Computed values

Q: What does HSE06 hybrid DFT give for ThCl4 in I41/a?
A: The calculated minimum direct band gap is 5.420 eV.

Task: estimate the mBEEF result for Ga_In (site 2 of 3) in La3In5 in Cmcm (x_Ga = 5%).
Answer: N(E) within ~0.4 eV of E_F 0.718 states/eV per atom